Calculated properties

Compound	Space group	Case	Theory	Remark	Result
additional indium atom in the amorphous Zr2Al2O7 matrix	-	charge state 0, ground-state site in each structural model, averaged over models	DD-PBE0 on r²SCAN geometries	not checked against measurements; a learned potential made the glass; charge or spin leaves the guest in some cells	solution energy with a gas-phase In atom as reference 0.79 eV
Hf(NMe2)4 adsorbed on bare rutile GeO2(110)	-	intact molecule, surface coverage 0.93 nm^-2	r²SCAN+rVV10	at best metastable, as a reacted form is lower in r2SCAN+rVV10	shortest bond from adsorbate Hf to surface O 2.40 Å; shortest bond from adsorbate H to surface Ge 1.77 Å; largest Δr(Hf–N) upon adsorption 0.178 Å; largest Δr(C–H) upon adsorption 0.083 Å; largest Δr(C–N) upon adsorption -0.067 Å
an N dangling bond (backed by two Si) with added F near the interface of Si3N4 on the polar faces of GaN	-	2.7 Å into the amorphous Si3N4 from interface 1, the Ga face, (0001), of GaN against Si3N4	HISS	one site in one model; a lower structure may be missing; the passivant doesn't stay bonded at the defect; the defect moves or rebonds away from this site; the same calculation in HSE06 missed its lab check	E_t − E_v (0/-1), GaN 1.43 eV; E_t − E_v (-1/-2), GaN 2.35 eV
initially bare amorphous HfO2, then modified (O replaced by 2 F: 7.5 per nm²)	-	recoil ejection of HfF from the surface, kick along the outward normal to the group HfF as a whole, which has 1 Hf-O and 5 Hf-F bonds to the surface and whose Hf lies 2.21 Å below the highest atom, 1.19 nm² cell at 0 K, one trajectory after a recoil of 15.19 eV	r²SCAN molecular dynamics	may be off, as the trajectory didn't conserve energy well; a learned potential made the glass	polar ejection angle θ of HfF5 at the moment of escape 9 degrees; in-plane translational energy of HfF5 on leaving the surface 0.12 eV; kinetic part of the HfF5 rovibrational energy at escape 0.67 eV; E_kin of the slab at the instant the ejected HfF5 clears the surface 1.62 eV; maximum atomic displacement in the slab as the HfF5 clears the surface 1.25 Å
gaseous AlCl(NEt2)	-	name: chloro(diethylamido)aluminium	binary-encounter-Bethe (BEB) theory on G0W0 levels//ωB97X-D3(BJ)	not checked against measurements	k_ion (Maxwellian electrons, k_BT = 2 eV) 7.4e-16 m³/s; k_ion (Maxwellian electrons, k_BT = 3 eV) 5.2e-15 m³/s; k_ion (Maxwellian electrons, k_BT = 5 eV) 3.1e-14 m³/s; k_ion (Maxwellian electrons, k_BT = 10 eV) 1.5e-13 m³/s
hydroxylated monoclinic ZrO2(-111) surface (4.5 bridging OH/nm²)	-	C atom (in C4H12N2Zr; bonded to 3 H and N; one of 4 alike) of the adsorbed product of the step O-H* + O-Zr(NMe2)3* → (O)2Zr(NMe2)2* + HNMe2 (earlier: Zr(NMe2)4 binds at O-H and loses NMe2 as HNMe2), areal coverage of 0.75 per square nanometer	HSE06 ΔSCF on r²SCAN+rVV10 geometries	its lab check passed, but had no case like this; the product may have lower forms	C 1s binding energy (referenced to the vacuum level of the adsorbate-free surface, calibrated to one measured line) 290.09 eV
uncovered (111) face of iridium	-	N atom (bonded to H and 2 C, and to Ir of the surface) of intact adsorbed HNEt2, areal coverage of 0.98 per square nanometer	RPBE ΔSCF on r²SCAN+rVV10 geometries	its lab check passed, but had no case like this	N 1s core-level binding energy (CLBE, Fermi-level reference, aligned to one measured peak) 399.67 eV
individual Mo adatom at the Mg(0001) B-step with triangular microfacets	-	-	RPBE	the same calculation in r2SCAN+rVV10 missed its lab check on barriers; the adatom is metastable, as it's lower once it enters or rearranges the surface; functionals disagree on its spin	upper-terrace surface diffusion activation energy, hop mechanism 0.030 eV; edge-diffusion activation barrier at the lower step edge (hop mechanism) 0.184 eV; hopping barrier for interlayer transport down the step, measured from the upper-edge site 0.430 eV; E_ES (hopping), descent saddle relative to terrace saddle 0.277 eV; interlayer diffusion barrier by the exchange (push-out) mechanism, from the upper step edge 0.010 eV; excess energy of the exchange-descent transition state over the terrace-diffusion transition state -0.143 eV
In2O3 in the amorphous state	-	In atom (bonded to 5 O at 2.08 to 2.36 Å), quenched structure 7, no defects	HSE06 on r²SCAN geometries	such values missed their lab check, which had only other elements; a learned potential made the glass	¹¹⁵In quadrupolar coupling constant C_Q 247 MHz
bare Si(100), with buckled dimers (p(2×2))	-	one impact of a neutral 35 eV Ar atom, incident along the normal, aimed at a point 0.1 Å from the middle of the widest gap between the top atoms, on a line that passes 2.00 Å from Si 1.4 Å below the top and 0.10 Å from Si 2.7 Å below the top, slab at 0 K, at the moment of the greatest force on the projectile	r²SCAN molecular dynamics	one trajectory, not a mean	force experienced by the projectile 44.8 eV/Å; projectile–Si nearest-neighbor distance 1.48 Å; kinetic energy E_kin of the bombarding particle 9.84 eV
otherwise bare Si(001)-2×1 surface with a full top layer of Sb atoms	-	neutral Pb atom on Si's site, periodic surface cell, 2.36 nm²	r²SCAN+rVV10	-	average bond distance ⟨r⟩ to the surrounding host atoms for Pb in the second atomic plane 2.73 Å; mean bond length of Pb to its host neighbors in the third layer, inter-row site 2.61 Å; mean bond length of Pb to its host neighbors in the fourth layer, inter-row site 2.60 Å; mean bond length of Pb to its host neighbors in the fourth layer below a dimer row 2.56 Å; average Pb–host bond length for Pb in the sixth atomic layer 2.57 Å; mean host–Pb bond length for substitutional Pb in the ninth atomic layer 2.57 Å
Ba,Ta-codoped polar orthorhombic Hf0.5Zr0.5O2 (Pca2₁) with 3.12% Ba and 6.25% Ta on the cation sites	-	0 GPa, Zr15Hf14Ta2BaO64 quasirandom supercell, single configuration, single domain, 1-axis on the long axis, 3-axis on the polarization vector as defined from cubic fluorite	r²SCAN+rVV10	-	clamped-ion term e33^(0) 0.64 C/m²; e33 (internal-strain contribution) -2.22 C/m²; clamped-ion elastic stiffness constant c33 429 GPa
SiH4 on Rh(211) with 1.7 hfac nm⁻² preadsorbed	-	1.78 nm² cell, hfac: hexafluoroacetylacetonate	rev-vdW-DF2	an adsorbed state may be short-lived; only a state on top of the layer, and a chemisorbed one may have been missed; it may split as it lands; the layer has a lower arrangement that the search missed	net Bader charge of the adsorbate 0.03 e; work function change upon adsorption, ΔΦ 0.02 eV; upper end of the adsorbate's harmonic vibrational spectrum 2192 cm^-1
Ni(Me-amd)2 adsorbed on Al/Ni-terminated NiAl(110) precovered with 2.4 Me-amd per nm²	-	1.64 nm² cell, Me-amd: N,N'-dimethylacetamidinate	optB88-vdW//rev-vdW-DF2	the same calculation in rev-vdW-DF2 missed its lab check on clean surfaces; an adsorbed state may be short-lived	adsorption energy ΔE_ads (exothermic negative) -1.87 eV
bare θ-TaN(0001), ending in Ta	-	C atom (in C4H12NSi; bonded to 3 H and N; C-N 1.46 Å) of reacted SiMe2(NMe2)2 (split into C4H12NSi (on Ta) and C2H6N (on Ta)), areal coverage of 1.12 per square nanometer	r²SCAN on r²SCAN+rVV10 geometries	the surface is metastable, as it has a lower form; other products may be lower	C Bader charge (ground state) 0.36 e; Bader charge of C with the core hole (hole charge included) -0.79 e; Bader electrons gained by the adsorbate upon core-hole creation (overestimates the charge transfer) 0.60
interstitial O atom in the vicinity of the a-Al2O3/a-SiO2 interface	-	2.0 Å from interface 1 in a-Al2O3, coordinated by 1 Al and 1 O in the +1 charge state and by 3 Al in the -2 charge state	DFT-HSE06	one site in one model; the glass itself may hold the carrier; includes a wider rearrangement of the stack; not converged with the cell's size; this method missed its lab check; includes rebonding	ε_vert(+1→0) − E_VBM(a-Al2O3) 3.36 eV; energy gained by relaxing the defect in charge state 0 from the geometry of charge state +1 2.67 eV; 1D configuration coordinate offset ΔQ, charge states +1/0 16.2 amu^½ Å
Cl diffusion along the coincidence interface of Rh(111) with two sheets of graphene	-	commensurate 13:16 surface cells, θ = 13.9°, ε(graphene) = -1.6%, -1.6%	r²SCAN+rVV10	the same calculation in r2SCAN missed its lab check; an idealized interface	total activation energy for diffusion along [-101] 0.70 eV; total activation energy for diffusion along [1-21] 0.70 eV; activation energy difference relative to bulk diffusion, along the easiest direction -2.26 eV; Q_gb − Q_v + E_seg (minimum over directions, E_seg < 0 for segregation) -5.21 eV
a-InGaZnO4 with 6.9 surface OH sites per nm²	-	band of the Ga-O stretch of OH bonded to Ga (the higher in wavenumber of 2 such; one mode per cell) at the reacting site before the step O-H* + MoO2Cl2 → O-MoO2Cl* + HCl, supercell cross-section 1.2 nm²	r²SCAN+rVV10	one small patch, and a learned potential made the glass	avg. bond length (stretching bonds) 1.789 Å; bond-projected interatomic force constant in Cartesian coordinates 19.8 eV/Å²
unsaturated bond on a Ge atom bonded to three other Ge atoms, close to the interface of HfO2 on Ge(001)	-	0.7 Å into the Ge from interface 2, the lower (001) face of Ge against HfO2, total charge 0, reaction: Ge• + HF → Ge-F + H	DFT-r2SCAN	one path at one site in one model; not checked against measurements	reaction energy at infinite separation of reactants and products 0.98 eV
a-InGaZnO (In:Ga:Zn = 10:1:1)	-	In atom (bonded to 4 O; to 5 O without the defect; 2.50 Å from the defect) at an O vacancy (charge 0; the missing O was bonded to 4 In; nearest metals In at 1.4 Å, In at 2.1 Å, In at 2.2 Å, In at 2.5 Å and In at 3.8 Å)	LAK on r²SCAN geometries	such values missed their lab check, which had only other elements; a learned potential made the glass; it may ionize in a larger cell	¹¹⁵In quadrupolar coupling constant C_Q 121 MHz
3C-SiC	F-43m	Mg on Si's site, 3C polytype, charge -1, spin 1/2, about C3v symmetry, nucleus: Mg with 4 C at 2.06 to 2.20 Å, part of the defect, 2.2 Å from the atom with the most spin	DFT-HSE06	-	²⁵Mg quadrupolar coupling constant C_Q 19.1 MHz; EFG asymmetry parameter η 0.00; Voronoi atomic spin population ρ 0.052 electrons; integrated s spin density inside the atomic PAW sphere -0.003 electrons; p-orbital spin population in the atom's PAW sphere 0.015 electrons; N_d↑ − N_d↓ in the atom's PAW sphere 0.007 electrons
gaseous ZnEt(SH)	-	name: ethyl(sulfanyl)zinc	binary-encounter-Bethe (BEB) theory on G0W0 levels//ωB97X-D3(BJ)	not checked against measurements	total ionisation cross section σ_ion for 10 eV electrons 0.129 Å²; total ionisation cross section σ_ion for 12 eV electrons 0.858 Å²; total ionisation cross section σ_ion for 15 eV electrons 2.48 Å²; total ionisation cross section σ_ion for 20 eV electrons 5.45 Å²; total ionisation cross section σ_ion for 30 eV electrons 9.60 Å²; total ionisation cross section σ_ion for 50 eV electrons 12.8 Å²
SiF2I adsorbed on the Si-terminated HfSi(210) surface (b < c < a)	-	-	optB88-vdW//rev-vdW-DF2	the same calculation in rev-vdW-DF2 missed its lab check	formation energy referenced to gas-phase HF, SiH4, HI and H2 -4.99 eV
zinc-blende GaP	-	point defect Mo_Ga, minimum-energy configuration at every charge state	DFT-HSE06	not checked against measurements	isotropic elastic dipole in charge state +1 with the Fermi level at the VBM (positive for lattice expansion) 2.3 eV
clean GaAs(110) surface after uptake of 11.8 Cl atoms/nm²	-	removal of one surface atom as GaCl3(g), 1.35 nm^2 surface supercell	r²SCAN+rVV10	not checked against measurements; a rebuilt layer, which a real surface needn't reach; an upper bound	ΔE_removal at the most favorable site found, with any ligands drawn from the surface 0.99 eV
VAl3(1 0 0) slab	I4/mmm	D022 structure, 16.8 Å slab, relaxed in the 1×1 cell, cut between atomic planes 1.87 Å apart, with V and Al outermost on both sides, for the outermost Al atom	DFT-r2SCAN	r2SCAN probably overstates the clean faces' magnetism	out-of-plane displacement Δz from the bulk site (positive outward) 0.08 Å; in-plane shift Δr_∥ from the bulk lattice site 0.04 Å; Bader effective charge Q -0.06 e; closest Al–Al separation 2.686 Å; magnetic moment on the atom 0.04 Bohr magnetons
reaction Co(CH2CHCH2)(CO)3* → Co(CH2CHCH2)(CO)2* + CO* on Co/Si-terminated CoSi(100) precovered with 2.6 N(CH3)2 per nm²	-	cell cross-section 1.56 nm^2	harmonic transition-state theory on r²SCAN+rVV10//rev-vdW-DF2	the same calculation in rev-vdW-DF2 missed its lab check on clean surfaces' barriers; an adsorbed state may be short-lived; the slab's lower magnetic state isn't used; may be too fast, as any rise to the separated fragments isn't counted	decadic logarithm of the forward rate coefficient in s⁻¹ at 200 °C 10.1; decadic logarithm of the forward rate coefficient in s⁻¹ at 300 °C 10.7; decadic logarithm of the forward rate coefficient in s⁻¹ at 400 °C 11.1
aqueous oxidation of Si(OH)F2-CH3 (low-k organosilicate cluster model) at its Si-C bond by peracetic acid (PAA)	-	3 more waters included explicitly, 1 mol dm⁻³ etchant, oxidation proceeds stepwise	LC-ωPBE-D3(BJ)/SMD//B3LYP-D4	this method missed its lab check	G(reactant complex) − G(separated reactants) at 25 °C 22.5 kJ mol⁻¹; Gibbs energy of the first transition state relative to the separated reactants (2 Si-O bonds form and 3 H transfers, 25 °C) 96.2 kJ/mol; Gibbs free energy of the intermediate (adduct) relative to the separated reactants at 25 °C 54.0 kJ mol⁻¹; Gibbs energy of the second transition state relative to the separated reactants (C-O forms, Si-C breaks and O-O breaks, 25 °C) 156.6 kJ/mol; G(product complex) − G(separated reactants) at 25 °C -315.3 kJ mol⁻¹
interstitial oxygen near the interface between SiO2 and Si(001)	-	E_F at the VBM of Si, vs. O2 molecules, 0.4 Å into the Si from interface 1, bonded to 2 Si (charge +2) and 2 Si (charge -2)	HISS	one site in one model; the defect moves or rebonds away from this site; not checked against measurements	defect formation energy in charge state 0 -4.03 eV
amorphous SiO2 surface with OH at an areal density of 4.1 nm⁻²	-	Si atom (in C2H7O2Si; bonded to 2 O and C, and to O of the surface) of the adsorbed product of the step O-SiMe(OMe)2* + H2O → O-SiMe(OH)(OMe)* + MeOH (earlier: SiMe(OMe)3 binds at O-H and loses OMe as MeOH), areal coverage of 0.69 per square nanometer	r²SCAN+rVV10	one small patch, and a learned potential made the glass; the surface is metastable, as it has a lower form; the product may have lower forms	shortest Si–O bond 1.62 Å; largest bond length d(Si–O) 1.66 Å; internuclear distance of the silicon-carbon bond 1.84 Å; silicon–oxygen bond distance to the surface 1.64 Å; vertical distance above the highest heavy atom of the adsorbate-free surface 0.7 Å
diffusion of the pair of substitutional S and a vacancy on Si sites along the coincidence interface of tetragonal WSi2(110) with Si-terminated 3C-SiC(111)	-	matched at 4:9 surface cells, rotated by 0.2°, SiC strained by -1.7% and -2.5%	DFT-PBEsol	the same calculation in r2SCAN missed its lab check; an idealized interface	diffusion barrier along [-111] 1.82 eV; activation energy for in-plane migration normal to [-111] 1.82 eV; lowest activation energy for migration along the boundary minus that in the bulk 0.60 eV; migration barrier in the easiest direction minus the bulk's, plus the segregation energy -0.55 eV
H diffusion along the coincidence interface of Ru(0001) with O-terminated α-quartz SiO2(0001)	-	13:4 supercell match, relative rotation 13.9°, with the strain (-0.9% and -0.9%) applied to SiO2	RPBE	the same calculation in r2SCAN missed its lab check; an idealized interface; metastable, as the host can rebuild around the defect; some host atoms leave their sites in the lowest form	H interstitial migration barrier along [2-1-10] 1.49 eV; H interstitial migration barrier along [01-10] 1.49 eV